Computed values

At the DFT (r2SCAN) level, the (001) surface of MnSe2O5 (C2/c) (10.2 Å film) shows a largest local magnetic moment (spin contribution) of 4.375 Bohr magnetons.